First-principles data

According to DD-RSH-CAM, N on O's site in rhombohedral YOF in R-3m (remark: this charge state isn't settled) has a r$_{min}$(N–O), charge state q = +5 of 1.21 Å, a distance of the N atom from the lattice site, charge +5 of 1.37 Å, a r$_{min}$(N–O), charge state q = +4 of 1.30 Å, a distance of the N atom from the lattice site, charge +4 of 2.48 Å, a r$_{min}$(N–O), charge state q = +2 of 1.38 Å and a distance of the N atom from the lattice site, charge +2 of 0.49 Å.